DFT results

Fe2Mn2Ni3Pt (space group Amm2), +1% strain applied along the [100] axis by PBE -> average DOS within approximately ±0.2 eV of the Fermi level 0.884 states/eV per atom, spin polarization near the Fermi level -31.44 %, maximum local spin moment 3.107 μB
m-hafnium(IV) oxide, (001) in-plane biaxial strain of +3% by PBE -> calculated bandgap 3.91 eV [measured: unstrained HfO2 (monoclinic, P21/c): band gap 5.7 eV]
N2VZr (space group P4/mmm) by PBE (remark: doubtful) -> total magnetic moment per atom 0.32 Bohr magnetons per atom
InO3Sc (space group R3c) by MACE-MPA-0+D3(BJ) (machine-learned potential) -> C44 74.12 GPa, Voigt-Reuss-Hill Poisson ratio ν_VRH 0.311, longitudinal sound velocity v_l (polycrystalline) 6.929 km s⁻¹, transverse sound velocity v_t of the polycrystalline aggregate 3.628 km s⁻¹, Debye temperature from elastic wave velocities 522.1 K